[HSE06 hybrid DFT] InSiSe3 [P-31m], In vacancy (remark: further charges may be stable): transition level above valence band (-2/-3) = 1.20 eV, transition level below conduction band (-2/-3) = 0.43 eV
[HSE06 hybrid DFT] Li4GeO4 (lithium orthogermanate) [Cmcm], Fe incorporated on the Li sublattice, Wyckoff position 8g (0.15, 0.27, 0.25): transition level above valence band (+2/+1) = 1.55 eV, transition level below conduction band (+2/+1) = 4.64 eV, transition level above valence band (+1/0) = 4.87 eV, transition level below conduction band (+1/0) = 1.32 eV, transition level above valence band (0/-1) = 5.76 eV, transition level below conduction band (0/-1) = 0.44 eV
[r²SCAN with HSE06 band edges] SiO2 (silicon dioxide) [I-42d], N incorporated on the O sublattice: transition level above valence band (+1/0) = 1.28 eV, transition level below conduction band (+1/0) = 6.42 eV, transition level above valence band (0/-1) = 4.00 eV, transition level below conduction band (0/-1) = 3.71 eV
[HSE06 hybrid DFT] In2TeSe4 [I4/m], interstitial Se (remark: further charges may be stable): transition level above valence band (+2/0) = 0.57 eV, transition level below conduction band (+2/0) = 1.48 eV, transition level above valence band (0/-2) = 1.83 eV, transition level below conduction band (0/-2) = 0.22 eV